DFT results

Crystal & Theory & Remark & Result & experiment \\
\hline
tetragonal TaO$_2$(110)/hexagonal Li$_3$P(0001) & r²SCAN+rVV10 & this method failed a lab check: work of separation & W$_{sep}$ 1.25 J/m^2 & - \\
monoclinic La$_2$SiO$_5$(10$\bar{1}$)/tetragonal Sr$_4$As$_2$O(001) & r²SCAN+rVV10 & - & W$_{sep}$ 0.876 J/m^2; minimum interfacial distance 2.38 angstrom; interface dipole Δ 0.0172 eV & - \\
Fm-3m ScN(100) on I-42d CuAlS2(101) & r²SCAN+rVV10 & - & W$_{sep}$ 0.837 J/m^2; minimum interfacial distance 1.93 angstrom; interface dipole Δ -1.11 eV & - \\
cubic Cu$_3$NbS$_4$(100)/rhombohedral Ba$_3$W$_2$O$_9$(11$\bar{2}$3), lattice match 2 & r²SCAN+rVV10 & - & W$_{sep}$ 0.499 J/m^2; minimum interfacial distance 1.86 angstrom; interface dipole Δ 1.02 eV & - \\
tetragonal FePt(101)/cubic ErMg(111) & r²SCAN+rVV10 & - & W$_{sep}$ 3.20 J/m^2; minimum interfacial distance 2.70 angstrom; work function of FePt minus that of ErMg 1.95 eV & - \\
cubic Cr(110)/cubic V(110), lattice match 2 & r²SCAN+rVV10 & - & W$_{sep}$ 5.97 J/m^2; minimum interfacial distance 2.57 angstrom; work function of Cr minus that of V -0.251 eV & - \\
Pnma Ni2Si(001) on R-3m MgB9N(10-11) & r²SCAN+rVV10 & this method failed a lab check: work of separation & W$_{sep}$ 3.25 J/m^2 & - \\
tetragonal Na$_2$HgO$_2$(001)/cubic Ge(111) & r²SCAN+rVV10 & - & W$_{sep}$ 0.972 J/m^2; minimum interfacial distance 1.74 angstrom; interface dipole Δ -0.937 eV & - \\
Ia-3 Lu2O3(110) on R-3c NdAlO3(11-20) & r²SCAN+rVV10 & - & W$_{sep}$ 1.77 J/m^2; minimum interfacial distance 2.11 angstrom; interface dipole Δ -1.64 eV & - \\
orthorhombic IrGe(001)/cubic MgO(100) & r²SCAN+rVV10 & this method failed a lab check: work of separation & W$_{sep}$ 0.903 J/m^2 & - \\
Ru(0001)/TaN-terminated ε-TaN-type TaN(0001) interface & r²SCAN+rVV10 & - & W$_{sep}$ 3.08 J/m^2; W$_{adh}$ (upper limit 2 × metal surface energy) 3.08 J/m^2; contact angle 92.8 deg; metal–substrate distance 2.01 angstrom & - \\
P-1 HfZrO4(001) [baddeleyite (001)] on R-3 BaSnF6(10-10) & r²SCAN+rVV10 & - & W$_{sep}$ 1.39 J/m^2; minimum interfacial distance 2.02 angstrom; interface dipole Δ 0.817 eV & - \\
Cu(111) on CaF2(111) (fluorite structure) & r²SCAN+rVV10 & this method failed a lab check: a work of adhesion's change between two substrates & W$_{sep}$ 0.430 J/m^2; W$_{adh}$ (upper limit 2 × metal surface energy) 0.430 J/m^2; contact angle 140 deg & Cu on CaF2: work of adhesion = 0.3 J/m² (1593 K, liquid metal, in helium, contact angle) \\
Pm-3m SrTiO3(100) on Pnma SrHfO3(010) & r²SCAN+rVV10 & - & W$_{sep}$ 3.05 J/m^2; minimum interfacial distance 1.92 angstrom; interface dipole Δ 2.21 eV & - \\
Cmcm ScSi(111) on Fm-3m Cu(110), fit 3 & r²SCAN+rVV10 & - & W$_{sep}$ 2.65 J/m^2; minimum interfacial distance 2.26 angstrom; work function of ScSi minus that of Cu -0.386 eV & - \\
cubic Na(110)/cubic TiTc(110), lattice match 3 & r²SCAN+rVV10 & - & W$_{sep}$ 1.32 J/m^2; minimum interfacial distance 2.94 angstrom; work function of Na minus that of TiTc -1.85 eV & - \\
P-3m1 BaMg2Bi2(0001) on P63/mmc Na3P(0001) & r²SCAN+rVV10 & - & W$_{sep}$ 1.29 J/m^2; minimum interfacial distance 2.60 angstrom; interface dipole Δ 1.82 eV & - \\
tetragonal ScVO$_4$(110)/orthorhombic Cu$_2$HgSiS$_4$(110) & r²SCAN+rVV10 & - & W$_{sep}$ 0.407 J/m^2; minimum interfacial distance 2.09 angstrom; interface dipole Δ 0.289 eV & - \\
I4/mmm In(110) on Cmcm TiSi2(010) & r²SCAN+rVV10 & - & W$_{sep}$ 1.88 J/m^2; minimum interfacial distance 2.63 angstrom; work function of In minus that of TiSi$_2$ 0.188 eV & - \\
cubic Au(111)/orthorhombic GdAlO$_3$(110) & r²SCAN+rVV10 & this method failed a lab check: work of separation & W$_{sep}$ 0.681 J/m^2 & - \\
hexagonal Cd(10$\bar{1}$0)/hexagonal YInO$_3$(11$\bar{2}$0) & r²SCAN+rVV10 & this method failed a lab check: work of separation & W$_{sep}$ 0.870 J/m^2 & - \\
P-3m1 Er2O2Se(0001) on F-43m InP(110) & r²SCAN+rVV10 & - & W$_{sep}$ 0.438 J/m^2; minimum interfacial distance 2.22 angstrom; interface dipole Δ -0.454 eV & - \\
Pa-3 RuS2(100) on I41/amd In2S3(001) & r²SCAN+rVV10 & - & W$_{sep}$ 1.11 J/m^2; minimum interfacial distance 2.52 angstrom; interface dipole Δ -0.0283 eV & - \\
Fm-3m Au(111) on I-42d AgInTe2(110), fit 2 & r²SCAN+rVV10 & this method failed a lab check: work of separation & W$_{sep}$ 0.962 J/m^2 & - \\
P63/m Nb3S4(10-10) on I4/mcm Co2B(101) & r²SCAN+rVV10 & - & W$_{sep}$ 2.09 J/m^2; minimum interfacial distance 2.28 angstrom; work function of Nb$_3$S$_4$ minus that of Co$_2$B -0.954 eV & - \\
Cu(001)/LaAlO$_3$(11$\bar{2}$0) interface & r²SCAN+rVV10 & this method failed a lab check: a work of adhesion's change between two substrates & W$_{sep}$ 1.20 J/m^2; W$_{adh}$ (upper limit 2 × metal surface energy) 1.20 J/m^2; contact angle 114 deg & - \\
hexagonal Zr(10$\bar{1}$0)/rhombohedral MgCN$_2$(01$\bar{1}$2) & r²SCAN+rVV10 & this method failed a lab check: work of separation & W$_{sep}$ 2.16 J/m^2 & - \\
cubic HoAs(100)/W(100) (Im$\bar{3}$m) & r²SCAN+rVV10 & - & W$_{sep}$ 2.67 J/m^2; minimum interfacial distance 2.56 angstrom; work function of HoAs minus that of W -0.455 eV & - \\
cubic GaN(111)A/cubic Si(111), lattice match 3 & r²SCAN+rVV10 & - & W$_{sep}$ 3.47 J/m^2; minimum interfacial distance 1.71 angstrom; interface dipole Δ 0.935 eV & - \\
P63/mmc La(0001) on P-3m1 SrMg2Sb2(0001) & r²SCAN+rVV10 & this method failed a lab check: work of separation & W$_{sep}$ 1.53 J/m^2 & - \\
rhombohedral Sr$_3$P$_2$O$_8$(0001)/hexagonal BeO(0001)A & r²SCAN+rVV10 & - & W$_{sep}$ 2.37 J/m^2; minimum interfacial distance 1.87 angstrom; interface dipole Δ -3.18 eV & - \\
rhombohedral CdCN$_2$(01$\bar{1}$2)/monoclinic BiVO$_4$(010) & r²SCAN+rVV10 & - & W$_{sep}$ 0.784 J/m^2; minimum interfacial distance 2.42 angstrom; interface dipole Δ -0.595 eV & - \\